Calculated properties

Within PET-OMat-S (machine-learned potential), Al substituting for Si (Al_Si) (site 3 of 4) in Si6C5Ge (Pmm2) (substitution level 1/24) is found to have a substitution energy of -0.05 eV.
Within rSCAN, Bi substituting for Sn (Bi_Sn) in SnSi3C2Ge2 (R3m) (substitution level 1/4) (remark: doubtful: it includes the strain energy of another functional's geometry) is found to have a substitution energy of 1.95 eV.
Cl substituting for Se (Cl_Se) in ZrSSe (P-6m2) (substitution level 1/8) was studied in PBE+D3(BJ), where its substitution energy equals -1.11 eV.
Ta substituting for Hf (Ta_Hf) in HfVO4 (Cmmm) (substitution level 1/4) was studied in AM05 (remark: doubtful: it includes the strain energy of another functional's geometry), where its substitution energy equals 1.43 eV.
Within r2SCAN+rVV10, K substituting for Na (K_Na) (site 3 of 3) in ordered NaCl0.8Br0.2 (C2/m) (substitution level 1/15) (remark: doubtful: it includes the strain energy of another functional's geometry) is found to have a substitution energy of -0.01 eV.
Within r2SCAN+D3(BJ), Br substituting for Se in BiCuSeO (P4/nmm) (1 in 8) (remark: doubtful: it includes the strain energy of another functional's geometry) is found to have a substitution energy of 0.41 eV.
Nb substituting for Sc in ScTa2V (Pmm2) (1 in 8) was studied in DFT (PBE) (remark: doubtful), where its substitution energy equals -0.87 eV.
Within PET-OMAD-S (machine-learned potential), C substituting for P (C_P) in ordered NbAs0.75P0.25 (Cm) (substitution level 1/6) is found to have a substitution energy of 2.44 eV.
F substituting for O (F_O) (next to 1 Al) in In2ScAlO6 (P-6m2) (substitution level 1/18) was studied in SevenNet-0+D3(BJ) (machine-learned potential), where its substitution energy equals -0.16 eV.
Ge substituting for Ga (Ge_Ga) in In3GaP2As2 (P-4m2) (substitution level 1/4) was studied in MACE-MPA-0 (machine-learned potential), where its substitution energy equals 1.14 eV.
Within DFT (PBEsol), Cu substituting for Ag in CoAgAl2 (P4/mmm) (under -3% of biaxial strain in the (001) plane (on the ordered crystal's own axes), 1 in 8) is found to have a substitution energy of -0.08 eV.
Within PBEsol+D3(BJ), Ba substituting for Cs (Ba_Cs) in CsCd4As3 (P4/mmm) (substitution level 1/4) (remark: doubtful: it includes the strain energy of another functional's geometry) is found to have a substitution energy of -0.78 eV.
Au substituting for Cd (Au_Cd) in NaCl-type cadmium monosulfide (substitution level 1/16) was studied in DFT (r2SCAN), where its substitution energy equals 2.09 eV.
Sn substituting for In (site 2 of 2) in InB2N3 (P3m1) (1 in 8) was studied in r2SCAN+D3(BJ), where its substitution energy equals 0.74 eV.
A Si substitutional (Si_P) in a sheet of P (elemental phosphorus) (substitution level 1/32) was studied in DFT (r2SCAN), where its substitution energy equals 1.02 eV.
Sb substituting for Si in Si2GeSn (P-4m2) (1 in 16) was studied in DFT (PBEsol) (remark: doubtful: it includes the strain energy of another functional's geometry), where its substitution energy equals 0.53 eV.